First-principles data

Calculations on tetragonal Pt3Zn2 (space group P4/mmm) with BEEF-vdW (remark: doubtful: it includes the strain energy of another functional's geometry) yield a formation enthalpy of -0.4 eV per atom.
Calculations on the rhombohedral La2PtAl(11-20) surface (space group R3m) (9.1 Å thick film) with r²SCAN yield a density of states within about 0.2 eV of the Fermi energy of 0.902 states/eV per atom.
With PBEsol, we obtain for the tetragonal CaAuBi2(100) surface (space group I4/mmm) (9.4 Å thick film) a density of states within about 0.2 eV of the Fermi energy of 0.508 states/eV per atom.
With M05, we obtain for trigonal Ga2SiGeO6 (space group P31m) a theoretical energy band gap of 5.6 eV.
Calculations on the trigonal Sr2TeBr2(11-20) surface (space group P-3m1) (4.7 Å thick film) with HSE12 yield a theoretical direct band gap of 4.213 eV.
With PBEsol, we obtain for the trigonal Cd6S2Se3Te(10-10) surface (space group P31m) (6.4 Å thick film) a theoretical direct band gap of 1.833 eV.
Calculations on a neutral Pt-on-Y antisite in YPtAg2 (space group I4/mmm) (36-atom cell, from the pure elements) with MACE-MPA-0 (machine-learned potential) yield a defect formation enthalpy ΔHf of 2.8 eV.
With PBEsol, we obtain for a Bi atom occupying a Hf lattice site in rock-salt HfC (space group Fm-3m) (site fraction 1/16) a density of states within about 0.4 eV of the Fermi energy of 0.224 states/eV per atom.
Calculations on AuAg2SiSe4 (space group I-42m) with PET-MAD-S 1.6 (machine-learned potential) yield a V/N of 25 Å³/atom.
With HSE12, we obtain for a sheet of monoclinic InRhF6 (space group C2/m) (1-layer-thick film) an ionization potential (IP) of 9.4 eV.
With B3PW91, we obtain for a Cr atom occupying a Sn lattice site in cubic BaSnO3 (space group Pm-3m) (site fraction 1/8) a theoretical E_gap (HOMO-LUMO) of 2.493 eV, a net spin magnetisation per cell of 2 Bohr magnetons and a maximum spin magnetic moment on a single atom of 2.036 Bohr magnetons.
With SevenNet-0 (machine-learned potential), we obtain for the monoclinic SrO2(010) surface (space group C2/c) (3.8 Å thick film) a surface energy σ of 0.7 J/m2.
With GAM, we obtain for an Al atom occupying a Co lattice site in monoclinic CaCoGa4 (space group P21/m) (site fraction 1/4) a density of states within about 0.4 eV of the Fermi energy of 0.416 states/eV per atom.
With HISS, we obtain for the rhombohedral IrPd3As8(0001) surface (space group R-3) (3.5 Å thick film) a theoretical energy band gap of 0.0 eV.
Calculations on an Ir atom occupying a Se lattice site in beta-InSe (space group P63/mmc) (site fraction 1/16) with LDA (remark: doubtful) yield a net spin magnetisation per cell of 0.001 Bohr magnetons and a maximum spin magnetic moment on a single atom of 0.000 Bohr magnetons.
Calculations on cubic Ca2NH (space group Fd-3m) with WC (remark: doubtful: it includes the strain energy of another functional's geometry) yield a formation enthalpy of -0.9 eV per atom.
With PBEsol, we obtain for monoclinic ZnCd2In3P3Se3 (space group Cm) (remark: doubtful) a direction-averaged optical dielectric constant of 10.80 and a direction-averaged n(0) of 3.286.
Calculations on Ba substituting for K (next to 4 F and 2 H) in K2HF (space group P4/mmm) (1 in 16) with mBEEF yield a maximum spin magnetic moment on a single atom of 0.103 Bohr magnetons.
With r2SCAN+D3(BJ), we obtain for orthorhombic SrYAgSTe2 (space group Cmcm) an electron effective mass m* of 0.50 m0.
Calculations on the (10-10) surface of Fr2ThI6 (space group P-3m1) (14.5 Å film) with HISS yield an ionization potential (IP) of 6.6 eV.
With PBEsol, we obtain for a neutral Hf-on-Al antisite defect in tetragonal HfFe2Al (space group P4/mmm) (32-atom cell, chemical potentials of the pure elements) a defect formation enthalpy ΔHf of 0.1 eV.
Calculations on In8N5P3 (space group Pm) with r²SCAN yield a density of states within about 0.4 eV of the Fermi energy of 0.065 states/eV per atom.
Calculations on a Lu atom occupying a Rh lattice site in A15 Cr3Rh (space group Pm-3n) (25% Lu doping) with PBEsol yield a density of states within about 0.4 eV of the Fermi energy of 1.207 states/eV per atom.
Calculations on a neutral C monovacancy in trigonal Nb4V2CN5 (space group P3m1) (48-atom cell, chemical potentials of the pure elements) with r2SCAN+D3(BJ)-ATM yield a defect formation enthalpy ΔHf of 1.5 eV.
With r²SCAN, we obtain for the orthorhombic MgCdZn3Te5(100) surface (space group Imm2) (4.4 Å thick film) a theoretical direct band gap of 2.500 eV.
Calculations on Ga2Al2NP3 (space group R3m) with mBEEF (remark: doubtful: it includes the strain energy of another functional's geometry) yield a formation enthalpy of -0.6 eV per atom.
Calculations on tetragonal HfPdZn4 (space group P4/mmm) with r²SCAN yield a density of states within about 0.4 eV of the Fermi energy of 0.433 states/eV per atom.
With PBEsol, we obtain for tetragonal Mn2AlSi (space group P4/mmm) a net magnetization of 0.6 μB/atom.
With TM, we obtain for the cubic Sr2AgBi(110) surface (space group Fm-3m) (11.2 Å thick film) an ionization potential (IP) of 3.0 eV.
With r²SCAN, we obtain for the orthorhombic W7Ag(100) surface (space group Cmmm) (7.9 Å thick film) a surface energy σ of 3.5 J/m2.
Calculations on a sheet of monoclinic HfTiS4 (space group C2/m) (1-layer-thick film) with r2SCAN+D3(BJ) yield an electron affinity of 5.7 eV.
With r2SCAN+D3(BJ), we obtain for a sheet of Hf4ZrS8Te2 (space group C2/m) (2 layers) an electron affinity of 5.0 eV.